Computed values

Compound	Space group	Case	measured	Theory	Result
MgAl	P2/m	Li(Mg) (13-fold site), doped with 16.7% lithium	-	r2SCAN	average DOS within approximately ±0.4 eV of the Fermi level 0.379 states/eV per atom
potassium chloride	-	-	formation enthalpy = -436.5 kJ/mol (298 K)	SevenNet-0 (machine-learned potential)	formation energy -2.0 eV atom⁻¹